Calculated properties

| Formula | Symmetry | Case | Method | Remark | MFP below which phonons contribute 50% of the lattice thermal conductivity [nm] |
|---|---|---|---|---|---|
| IGZO | R3m, no. 160 | point defect Li$_{Zn}$, ordered model, q = -1, n$_{def}$ = 1×10²⁰ cm⁻³, T = 300 K, BTE-RTA without phonon-carrier scattering | HSE06 (partly with r2SCAN force constants) + T-matrix and Boltzmann transport | the same calculation in r2SCAN missed its lab check on dopants that give free carriers; the defect's scattering is probably a little low; the real, disordered material conducts heat much less well | 180 |